Calculated properties

ωB97M-V/SMD//B3LYP-D4 gives the second transition state in the aqueous cleavage of the Si-N bond of Si(OSiH3)2(NH2)-NHSiH3 (a cluster model of silicon oxynitride) by H3PO4 (3 further explicit waters, etchant at 1 mol/L, associative path; at this point: 2 H transfers) a Wiberg bond order (WBO) of the silicon–nitrogen bond to the leaving group of 0.64, an IAO atomic charge at the Si centre of 1.82 e and a charge of the departing N atom in the intrinsic atomic orbital basis of -1.07 e.
RPBE//rev-vdW-DF2 predicts that Ru(acac)2(CO)2 adsorbed on Ru(0001) precovered with 15.7 Si per nm² (1.59 nm² cell, acac: acetylacetonate) (remark: the same calculation in rev-vdW-DF2 missed its lab check on clean surfaces; the search may have missed a lower arrangement of the layer; it binds differently on the clean surface) has a change in adsorbate binding energy from the clean surface (positive = weakened, negative = strengthened) of 0.16 eV.